Formula & Symmetry & System & Functional & Remark & Result \\
\hline
rhombohedral AgAlSSe & R3m & As$_{Se}$, at a (0001) biaxial strain of +3% (ordered structure's axes), site fraction 1/7 & GGA-PBEsol & - & calculated energy gap between occupied and unoccupied states 0.000 eV \\
tetragonal YScPt$_{2}$Bi$_{2}$ & P-4m2 & - & rVV10 & - & calculated energy gap between occupied and unoccupied states 0.000 eV \\
sylvanite AuAgTe$_{4}$ & - & Mn$_{Ag}$, 1-in-4 replacement & HSEsol & doubtful: the moment doesn't fit the electron count, so bands are partly filled on this k-mesh & calculated energy gap between occupied and unoccupied states 0.000 eV; total spin magnetic moment of the cell 3 μ_B; maximum local spin moment 3.769 μ_B \\
trigonal Pb$_{2}$Bi$_{2}$Te$_{5}$ & P-3m1 & - & DFT-LDA & - & calculated energy gap between occupied and unoccupied states 0.000 eV \\